{"compound": "[Ru(H2PO4)(H2O)5]²⁺(aq)", "system": "octahedral, doublet, ligand bound by 1 phosphoryl O, protonated at phosphoryl O ×2; ligand, in any protonation state: phosphate", "method": "B3LYP-D4/C-PCM with 12 explicit outer waters", "average Ru–O(phosphoryl) bond length [Å]": 2.050, "average Ru–O distance to the coordinated water molecules [Å]": 2.058, "total number of HBs donated to the outer solvating waters": 11, "no. of H-bonds accepted from outer H₂O": 4}